First-principles data

Compound & Space group & System & Method & Remark & Result \\
\hline
Hf3CN2 & P-3m1, No. 164 & neutral hafnium vacancy (next to 6 N), cell size N_atoms = 24 & DFT-PBE & - & density of states within about 0.4 eV of the Fermi energy 0.169 states/eV per atom \\
CaZn5 & P6/mmm, No. 191 & - & DFT-PBE & - & density of states within about 0.4 eV of the Fermi energy 0.358 states/eV per atom \\
HfTiSSe3 & P3m1, No. 156 & arsenic-on-selenium substitution (site 3 of 3), 1 out of 12 & r2SCAN+rVV10 & - & density of states within about 0.4 eV of the Fermi energy 0.177 states/eV per atom \\
Hf3ZrNb4N8 & P-6m2, No. 187 & - & DFT-PBE & - & density of states within about 0.4 eV of the Fermi energy 0.360 states/eV per atom \\
Co2NiSn2S2 & C2/m & - & DFT-PBEsol & - & density of states within about 0.4 eV of the Fermi energy 0.665 states/eV per atom; DOS spin polarization near E_F 0.29 %; maximum site-projected spin moment 0.081 μB; enthalpy of mixing ΔH_mix from the R-3m end members Ni3Sn2S2 and Co3Sn2S2 16.25 meV atom⁻¹ \\
ordered Ta0.5Nb0.5N & Pmm2, No. 25 & oxygen-on-nitrogen substitution (next to 4 Nb and 2 Ta), 1 out of 16 & PW91 & doubtful: the average over energy may be far from the value at the Fermi level itself, and can even change the other way & density of states within about 0.4 eV of the Fermi energy 0.082 states/eV per atom \\
ordered Hf0.25Zr0.75N & R-3m, No. 166 & tin-on-zirconium substitution (site 2 of 2), 1 out of 12 & DFT-PBEsol & - & density of states within about 0.4 eV of the Fermi energy 0.343 states/eV per atom \\
HfN & P63/mmc, No. 194 & neutral hydrogen at an interstitial site, cell size N_atoms = 36 & DFT (r2SCAN) & doubtful: the average over energy may be far from the value at the Fermi level itself, and can even change the other way & density of states within about 0.4 eV of the Fermi energy 0.213 states/eV per atom \\